Formula, Case, Method, Remark, Ea relative to separately adsorbed reactants [eV]
surface step Ir(CH₂CHCH₂)(CO)₃* + O* → Ir(CH₂CHCH)(CO)₃* + OH* on the (100) face of iridium, -, rev-vdW-DF2, this method missed its lab check, 1.31
the reaction Mo((CH3)3CN)2(N(CH3)2)2* + H* → Mo((CH3)3CN)2(N(CH3)2)* + HN(CH3)2* on Mo/Si-terminated tetragonal MoSi2(110), -, optB88-vdW//rev-vdW-DF2, the same calculation in rev-vdW-DF2 missed its lab check, 1.13
reaction Ru(cymene)(chd)* + O* → Ru(cymene)* + cyclo[CH(O)CH2CH2CHCHCH]* on Ru(10-15), "chd: 1,3-cyclohexadiene, cymene: p-cymene", r2SCAN+rVV10//rev-vdW-DF2, "the same calculation in rev-vdW-DF2 missed its lab check; an adsorbate's ring lies on the surface, and has nearly left its metal; the barrier may be far too high, as the path may not begin at the reactant's lowest pose; only an estimate, as no saddle converged", 1.77
the reaction H2O2* + Cl* → OOH* + HCl* on Mo(110) precovered with 8.9 Cl per nm², 1.12 nm² cell, RPBE//rev-vdW-DF2, "an adsorbed state may be short-lived; only a state on top of the layer, and a chemisorbed one may have been missed; the saddle has no imaginary mode on a rigid slab; the layer rearranges into a higher form than its reference, and a lower one may exist; a reactant or product has no intact minimum", 0.99
the reaction Cu(hfac)* + H* → Cu* + Hhfac* on Al/Cu-terminated θ-CuAl2(101), "Hhfac: hexafluoroacetylacetone (enol), hfac: hexafluoroacetylacetonate", RPBE//rev-vdW-DF2, "the saddle is only one stage's, and another may be higher; a lower path, on which other bonds change too, may exist; the barrier may be far too high, as the path may not begin at the reactant's lowest pose; DFT didn't follow the whole path", 2.14
the reaction CH* + O* → OH* + C* on Rh(100), -, r2SCAN+rVV10//rev-vdW-DF2, the same calculation in rev-vdW-DF2 missed its lab check, 1.89
surface reaction Al(CH₃)₃Cl* + ZrCl₃* → Al(CH₃)₂Cl* + Zr(CH₃)Cl₃* on an Al-terminated (110) slab of D0_23 ZrAl₃, -, r2SCAN+rVV10//rev-vdW-DF2, "the same calculation in rev-vdW-DF2 missed its lab check; the path's real top is probably higher; only an estimate, as no saddle converged", 0.11
"surface step AlH₃* + CuI* → AlH₃I* + Cu* on the Al/Cu-terminated (001) surface of η2-CuAl, indexed with b < c < a", -, RPBE//rev-vdW-DF2, -, 0.88
reaction Ni(acac)* + H* → Ni* + Hacac* on Al-terminated NiAl(100), "Hacac: acetylacetone (enol), acac: acetylacetonate", rev-vdW-DF2, "this method missed its lab check; the saddle is only one stage's, and another may be higher; DFT didn't follow the whole path; an earlier saddle may be higher", 1.83
reaction TaCp2* + H* → Ta(Cp)* + CpH* on N-terminated ε-TaN(10-11), -, RPBE//rev-vdW-DF2, "the barrier may be far too high, as the path may not begin at the reactant's lowest pose", 3.34